Computed values

DFT (r2SCAN) gives RhAgIn2 (space group P4/mmm) a nearest neighbours (Rh–In) of 2.79 Å and a nearest neighbours (Ag–In) of 2.96 Å.
r2SCAN+rVV10 gives the lanthanum zirconium telluride LaZrTe3 (space group No. 12) a nearest neighbours (Zr–Te) of 2.90 Å and a nearest neighbours (La–Te) of 3.15 Å.
r2SCAN+rVV10 gives C13H14O3S (space group No. 2) a nearest neighbours (H–O) of 1.01 Å, a nearest neighbours (C–H) of 1.08 Å, a nearest neighbours (C–O) of 1.23 Å, a nearest neighbours (C–C) of 1.37 Å and a nearest neighbours (C–S) of 1.74 Å.
r2SCAN+rVV10 predicts that the strontium gold antimonide SrAu3Sb (space group No. 63) has a nearest neighbours (Au–Sb) of 2.60 Å and a nearest neighbours (Sr–Au) of 3.43 Å.